DFT results

α-cristobalite SiO2(101) with 4.9 single silanols per nm², reaction O-InMe(dmp)* + NH3 → O-In(NH2)(dmp)* + CH4 (co-reactant's ligand exchange; following O-H* + InMe2(dmp) → O-InMe(dmp)* + CH4; the grafted In is bonded to one O of the surface; dmp = 3-dimethylaminopropyl), 1.63 nm² cell by HSE06-D3(BJ)//r2SCAN+rVV10 with a ωB97M-V cluster correction (remark: not checked against measurements) → adsorption energy E_ads of the reactant (negative = exothermic) -0.65 eV
dimer-reconstructed Ge(100)-(2×1) surface with each dimer atom capped by one H, etch step (*Ge)2(*GeH)GeI + I(g) → (*Ge)(*GeH)GeI2 + *Ge• (I• breaking the Ge-Ge back bond), 1.28 nm² surface cell by r2SCAN+rVV10 (remark: not checked against measurements; without the halogen atom's spin-orbit coupling) → E_ads before reaction (negative = bound) -0.64 eV